DFT results

Q: What does r2SCAN+rVV10 give for CaCu5-type YCu₅?
A: The net moment is 0.00 μB/atom.

Q: What does HSE06 give for BaLaCuS3 (space group Pnma)?
A: The net moment is 0.00 μB/atom.

Task: estimate the HSE06 result for CTA (CsTiO(AsO₄)).
Answer: net moment 0.00 μB/atom

Q: What does LDA give for Ba3CaPd (space group Cm)?
A: The net moment is 0.00 μB/atom.

Task: estimate the r2SCAN result for Ca2ScMn6Si6 (space group I4/mmm).
Answer: net moment 0.00 μB/atom

Task: estimate the r2SCAN+rVV10 result for tetragonal BaZnBiAs (space group I4/mmm, no. 139).
Answer: net moment 0.00 μB/atom

Q: What does r2SCAN give for FePt2 (space group I41/amd)?
A: The net moment is 1.34 μB/atom.

Task: estimate the r2SCAN result for orthorhombic Ag₂S (space group Cmcm, no. 63).
Answer: net moment 0.00 μB/atom